{"compound": "gas-phase protolysis Co(EtCp)2 + HCOOH → Co(EtCp)(HCOO) + EtCpH", "system": "EtCpH: 1-ethylcyclopentadiene", "method": "ωB97X-D3(BJ)", "remark": "a ground state's spin is unsure", "entropy change of the reaction at 298 K and 1 bar [J/(mol K)]": 49.9, "ΔZPVE from reactants to products [kJ mol⁻¹]": -3.0}
{"compound": "gas-phase reaction WCl3F2 + HF → WCl2F3 + HCl", "method": "ωB97X-D3(BJ)", "entropy change of the reaction at 298 K and 1 bar [J/(mol K)]": 10.0, "ΔZPVE from reactants to products [kJ mol⁻¹]": -4.4}
{"compound": "gas-phase reaction [Ca(OMe)2]2 → 2 Ca(OMe)2", "method": "PBE0-D3(BJ)", "remark": "not checked against measurements", "entropy change of the reaction at 298 K and 1 bar [J/(mol K)]": 169}
{"compound": "gas-phase reaction SiF3NH2 + NH3 → SiF2(NH2)2 + HF", "method": "ωB97X-D3(BJ)", "entropy change of the reaction at 298 K and 1 bar [J/(mol K)]": -14.0, "ΔZPVE from reactants to products [kJ mol⁻¹]": -2.5}
{"compound": "gas-phase reaction ScH2Br + H2 → ScH3 + HBr", "method": "ωB97X-D3(BJ)", "entropy change of the reaction at 298 K and 1 bar [J/(mol K)]": 9.6, "ΔZPVE from reactants to products [kJ mol⁻¹]": -1.3}
{"compound": "the gas-phase oxidative addition Rh(C2H4)(acac) + CH3OH → RhH(C2H4)(CH3O)(acac)", "system": "acac: acetylacetonate", "method": "ωB97X-D3(BJ)", "entropy change of the reaction at 298 K and 1 bar [J/(mol K)]": -169.8, "ΔZPVE from reactants to products [kJ mol⁻¹]": 0.2}
{"compound": "ZnCl2(g) + (CH3)2NNH2(g) → Zn(CH3N(CH3)NH)Cl(g) + HCl(g)", "method": "ωB97X-D3(BJ)", "entropy change of the reaction at 298 K and 1 bar [J/(mol K)]": -2.1, "ΔZPVE from reactants to products [kJ mol⁻¹]": -15.1}
{"compound": "gas-phase reaction PtCl2(CO)2 + PH3 → Pt(PH2)Cl(CO)2 + HCl", "method": "ωB97X-D3(BJ)", "entropy change of the reaction at 298 K and 1 bar [J/(mol K)]": 6.3, "ΔZPVE from reactants to products [kJ mol⁻¹]": -2.0}
{"compound": "gas-phase abstraction Ti(N(CH3)2)2Cl2 + CH3 → Ti(CH3NCH2)(N(CH3)2)Cl2 + CH4", "method": "ωB97X-D3(BJ)", "entropy change of the reaction at 298 K and 1 bar [J/(mol K)]": -0.3, "ΔZPVE from reactants to products [kJ mol⁻¹]": 8.6}
{"compound": "the gas-phase protolysis RhClF2 + HF → RhF3 + HCl", "method": "ωB97X-D3(BJ)", "entropy change of the reaction at 298 K and 1 bar [J/(mol K)]": 6.3, "ΔZPVE from reactants to products [kJ mol⁻¹]": -5.4}
{"compound": "gas-phase abstraction Rh(EtCp)(CO)2 + Br → Rh(cyclo[C(CHCH3)CHCHCHCH])(CO)2 + HBr", "method": "ωB97X-D3(BJ)", "entropy change of the reaction at 298 K and 1 bar [J/(mol K)]": 33.7, "ΔZPVE from reactants to products [kJ mol⁻¹]": -21.8}
{"compound": "vapor-phase protonolysis (η⁵-C5H5)Ta(CO)4 + HCOOH → Ta(HCOO)(CO)4 + CpH", "method": "ωB97X-D3(BJ)", "entropy change of the reaction at 298 K and 1 bar [J/(mol K)]": 2.1, "ΔZPVE from reactants to products [kJ mol⁻¹]": -4.3}